hexagonal Ba2Pt3Zn6 intermetallic (P-62m, No. 189) by r2SCAN+SOC -> density of states within about 0.4 eV of the Fermi level 0.385 states/eV per atom
tetragonal strontium palladium silicide SrPd4Si2 (P42/mnm, No. 136) by DFT-r2SCAN -> density of states within about 0.4 eV of the Fermi level 0.440 states/eV per atom
monoclinic Co3CuAl4 intermetallic (P2/m, No. 10), Pt-on-Cu substitution, 1 in 4 by MS-PBEl -> density of states within about 0.4 eV of the Fermi level 0.453 states/eV per atom
tetragonal Mg3Sc2Ru intermetallic (P4/mmm, No. 123), Ca-on-Mg substitution (next to 12 Mg), 1 in 27 by DFT-r2SCAN -> density of states within about 0.4 eV of the Fermi level 0.423 states/eV per atom
tetragonal Sr8PtBi5 intermetallic (I-4, No. 82) by OFR2 -> density of states within about 0.4 eV of the Fermi level 0.565 states/eV per atom
cubic UNi4Al intermetallic (F-43m, No. 216), neutral Ni-on-Al antisite defect, 24-atom cell by mBEEF -> density of states within about 0.4 eV of the Fermi level 1.414 states/eV per atom
trigonal titanium aluminide (P3m1, No. 156), Nb-on-Ti substitution (site 1 of 5), 1 in 20 by rev-vdW-DF2 -> density of states within about 0.4 eV of the Fermi level 0.888 states/eV per atom
orthorhombic yttrium tantalum nitride YTaN2 (Pnma, No. 62), Bi-on-Y substitution, 1 in 8 by r2SCAN+D3(BJ) -> density of states within about 0.4 eV of the Fermi level 0.200 states/eV per atom
tetragonal zirconium germanide Zr3Ge2 (P4/mbm, No. 127), Hf-on-Zr substitution (4-fold site), 1 in 18 by DFT-r2SCAN -> density of states within about 0.4 eV of the Fermi level 0.679 states/eV per atom
triclinic Ba6PN2 (P-1, No. 2), neutral vacant Ba site (next to 2 N and 1 P), 36-atom cell by DFT-HSE06 -> density of states within about 0.4 eV of the Fermi level 0.336 states/eV per atom
cubic Ir7Rh intermetallic (Fm-3m, No. 225), Au-on-Ir substitution (next to 10 Ir and 2 Rh), 1 in 28 by DFT-r2SCAN -> density of states within about 0.4 eV of the Fermi level 0.941 states/eV per atom
hexagonal Pt3Al2 intermetallic (P63/mmc, No. 194) by HSE12 -> density of states within about 0.4 eV of the Fermi level 0.157 states/eV per atom